When the reaction O-[C3H9Si]* + Hf(NMe2)4 → O-Hf(NMe2)3* + [C3H9Si]NMe2 (Hf(NMe2)4 = tetrakis(dimethylamido)hafnium) at a full inhibitor layer of (dimethylamino)trimethylsilane (bound by SiMe3(NMe2) + H* → SiC3H9* + C2H7N; 3.4 per nm²), less one molecule per cell, on amorphous TiO<sub>2</sub> with 4.1 OH/nm² (10 Pa gas pressure, 1.46 nm² cell) is calculated with transition-state theory on rev-vdW-DF2//r2SCAN+rVV10 (remark: not checked against measurements; an unconfirmed saddle; one patch of a glass that a learned potential made; with estimated vibrations), the base-10 logarithm of the unimolecular rate constant from the adsorbed state in s⁻¹ at 250 °C is -10.8.
We ran transition-state theory on rev-vdW-DF2//r2SCAN+rVV10 on the reaction O-H* + Mo(PhEt)2 → O-Mo(PhEt)(PhEt·H)* (Mo(PhEt)2 = bis(ethylbenzene)molybdenum) at a full inhibitor layer of bis(dimethylamino)dimethylsilane (bound by SiMe2(NMe2)2 + H* → SiC4H12N* + C2H7N; 1.8 per nm²) on amorphous Al<sub>2</sub>O<sub>3</sub> with 7.2 OH/nm² (10 Pa gas pressure, 1.11 nm² cell) (remark: not checked against measurements; a spectator ligand has slipped on or left its metal; an unconfirmed saddle; crowded by its periodic images; one patch of a glass that a learned potential made; the slab has a lower form; with estimated vibrations) and found that its base-10 logarithm of the unimolecular rate constant from the adsorbed state in s⁻¹ at 250 °C is -18.1.
We ran transition-state theory on rev-vdW-DF2//r2SCAN+rVV10 on the reaction SiMe2(nBu)(NMe2) → SiMe2(nBu)* + NMe2* (SiMe2(nBu)(NMe2) = butyl(dimethylamino)dimethylsilane) on clean W(110) (10 Pa gas pressure, 1.13 nm² cell) (remark: this method missed its lab check on sticking probabilities; a lower path may exist; crowded by its periodic images; with estimated vibrations) and found that its base-10 logarithm of the unimolecular rate constant from the adsorbed state in s⁻¹ at 250 °C is 7.0.
When the reaction O-H* + Ru(dmbd)(CO)3 → O-Ru(CO)3(dmbd·H)* (Ru(dmbd)(CO)3 = tricarbonyl(2,3-dimethylbutadiene)ruthenium) on amorphous HfO<sub>2</sub> with 6.7 OH/nm² (10 Pa gas pressure, 1.19 nm² cell) is calculated with transition-state theory on rev-vdW-DF2//r2SCAN+rVV10 (remark: this method missed its lab check on sticking probabilities; a lower path may exist; one patch of a glass that a learned potential made; with estimated vibrations), the base-10 logarithm of the unimolecular rate constant from the adsorbed state in s⁻¹ at 250 °C is -3.7.
When the reaction Al(iBu)3 → AlC8H18* + C4H9* (Al(iBu)3 = triisobutylaluminium) on amorphous SiO<sub>2</sub> with 4.1 OH/nm² (10 Pa gas pressure, 1.45 nm² cell) is calculated with transition-state theory on rev-vdW-DF2//r2SCAN+rVV10 (remark: this method missed its lab check on sticking probabilities; one patch of a glass that a learned potential made; the slab has a lower form; with estimated vibrations), the base-10 logarithm of the unimolecular rate constant from the adsorbed state in s⁻¹ at 250 °C is 0.7.
When the reaction Ru(tmm)(CO)3 → Ru(tmm)(CO)2* + CO (Ru(tmm)(CO)3 = tricarbonyl(trimethylenemethane)ruthenium) at a full inhibitor layer of trimethoxy(propyl)silane (bound by Si(nPr)(OMe)3 + H* → SiC5H13O2* + CH4O; 1.8 per nm²), less one molecule per cell, on O-covered TiN(111) (1 ML O in the sites the next N layer would occupy), 1/3 of the O carrying H (10 Pa gas pressure, 1.62 nm² cell) is calculated with transition-state theory on rev-vdW-DF2//r2SCAN+rVV10 (remark: not checked against measurements; a spectator ligand has slipped on or left its metal; from a constrained structure, not a true saddle; other bonds change too; the top may be a constrained point on the way into the layer; with estimated vibrations), the base-10 logarithm of the unimolecular rate constant from the adsorbed state in s⁻¹ at 250 °C is -7.4.
We ran transition-state theory on optB88-vdW//r2SCAN+rVV10 on the reaction HfCp(NMe2)3 → Hf(C5H5)(NMe2)2* + NMe2* (HfCp(NMe2)3 = (cyclopentadienyl)tris(dimethylamido)hafnium) at a full inhibitor layer of HCOOH (bound by HCOOH → CHO2* + ½ H2; 6.7 per nm²), less one molecule per cell, on clean Cu(111) (10 Pa gas pressure, 1.48 nm² cell) (remark: not checked against measurements; the inhibitors move aside, over an unknown barrier; with estimated vibrations) and found that its base-10 logarithm of the unimolecular rate constant from the adsorbed state in s⁻¹ at 250 °C is 6.4.
We ran transition-state theory on optB88-vdW//r2SCAN+rVV10 on the reaction N-[C2H6ClSi]* + MoCl5 → N-MoCl4* + [C2H6ClSi]Cl at a full inhibitor layer of dichlorodimethylsilane (bound by SiMe2Cl2 + H* → SiC2H6Cl* + HCl; 2.6 per nm²) on amorphous Si<sub>3</sub>N<sub>4</sub> with surface densities of 4.3 NH<sub>2</sub> and 4.3 NH per nm² (10 Pa gas pressure, 1.16 nm² cell) (remark: not checked against measurements; from a constrained structure, not a true saddle; its edge-sharing tetrahedra may be unusually reactive; its electronic state is in doubt; one patch of a glass that a learned potential made; the slab has a lower form; with estimated vibrations) and found that its base-10 logarithm of the unimolecular rate constant from the adsorbed state in s⁻¹ at 400 °C is -17.0.
When the reaction HfCl4 → HfCl4* (between the inhibitors) at a full inhibitor layer of pivalic acid (bound by tBuCOOH → C5H9O2* + ½ H2; 3.8 per nm²), less one molecule per cell, on bare Ru(0001) (1.57 nm² cell, gas at 10 Pa) is calculated with transition-state theory on optB88-vdW//r2SCAN+rVV10 (remark: not checked against measurements; from a constrained structure, not a true saddle; the inhibitors move aside, over an unknown barrier; the top may be a constrained point on the way into the layer; with estimated vibrations), the base-10 logarithm of the unimolecular rate constant from the adsorbed state in s⁻¹ at 250 °C is 5.5.
We ran transition-state theory on rev-vdW-DF2//r2SCAN+rVV10 on the reaction Si-H* + MoCp2H2 → Si-MoH(C5H5)2* + H2 (MoCp2H2 = bis(cyclopentadienyl)dihydridomolybdenum) on H-capped silicon (100)-(2×1) surface, one H on each atom of the dimers (10 Pa gas pressure, 1.18 nm² cell) (remark: this method missed its lab check on sticking probabilities; with estimated vibrations) and found that its base-10 logarithm of the unimolecular rate constant from the adsorbed state in s⁻¹ at 250 °C is -2.5.
When the reaction O-H* + MoCl5 → O-MoCl4* + HCl at a full inhibitor layer of butanethiol (bound by BuSH + OH* → C4H9S* + H2O; 4.1 per nm²), less one molecule per cell, on a-WO<sub>3</sub> with 4.1 OH/nm² (W native oxide model) (10 Pa gas pressure, 1.46 nm² cell) is calculated with transition-state theory on optB88-vdW//r2SCAN+rVV10 (remark: not checked against measurements; from a constrained structure, not a true saddle; one patch of a glass that a learned potential made; the constraint may raise the top; the true top may be higher; with estimated vibrations), the base-10 logarithm of the unimolecular rate constant from the adsorbed state in s⁻¹ at 400 °C is -1.1.
We ran transition-state theory on rev-vdW-DF2//r2SCAN+rVV10 on the reaction SiMe3Cl → SiC3H9* + Cl* (SiMe3Cl = chlorotrimethylsilane) on clean Mo(110) (10 Pa gas pressure, 1.12 nm² cell) (remark: this method missed its lab check on sticking probabilities; with estimated vibrations) and found that its base-10 logarithm of the unimolecular rate constant from the adsorbed state in s⁻¹ at 250 °C is 8.7.
When the reaction O-H* + Ru(tmm)(CO)3 → O-Ru(CO)3(tmm·H)* (Ru(tmm)(CO)3 = tricarbonyl(trimethylenemethane)ruthenium) at a full inhibitor layer of acetylacetone (enol) (bound by Hacac + OH* → C5H7O2* + H2O; 2.8 per nm²) on Cu<sub>2</sub>O(100) slab with 5.6 bridge-bonded OH per nm² (native Cu oxide model) (10 Pa gas pressure, 1.43 nm² cell) is calculated with transition-state theory on rev-vdW-DF2//r2SCAN+rVV10 (remark: not checked against measurements; a higher saddle may lie on the way; from a constrained structure, not a true saddle; the true top may be higher; with estimated vibrations), the base-10 logarithm of the unimolecular rate constant from the adsorbed state in s⁻¹ at 250 °C is -16.2.
When the reaction [C6H17N2Si]* + Hf(NMe2)4 → NMe2* + [C6H17N2Si]Hf(NMe2)3* (Hf(NMe2)4 = tetrakis(dimethylamido)hafnium) at a full inhibitor layer of bis(dimethylamino)dimethylsilane (bound by SiMe2(NMe2)2 → SiC6H17N2* + ½ H2; 0.7 per nm²) on clean Co(0001) (10 Pa gas pressure, 1.47 nm² cell) is calculated with transition-state theory on rev-vdW-DF2//r2SCAN+rVV10 (remark: not checked against measurements; from a constrained structure, not a true saddle; with estimated vibrations), the base-10 logarithm of the unimolecular rate constant from the adsorbed state in s⁻¹ at 250 °C is -13.1.
We ran transition-state theory on rev-vdW-DF2//r2SCAN+rVV10 on the reaction O-H* + Ru(tmm)(CO)3 → O-Ru(CO)3(tmm·H)* (Ru(tmm)(CO)3 = tricarbonyl(trimethylenemethane)ruthenium) at a full inhibitor layer of aniline (bound by aniline + OH* → C6H6N* + H2O; 2.3 per nm²) on hydroxylated ZrO<sub>2</sub>(-111) in the monoclinic phase, with 4.5 bridging OH/nm² (10 Pa gas pressure, 1.33 nm² cell) (remark: not checked against measurements; from a constrained structure, not a true saddle; the true top may be higher; with estimated vibrations) and found that its base-10 logarithm of the unimolecular rate constant from the adsorbed state in s⁻¹ at 250 °C is -4.5.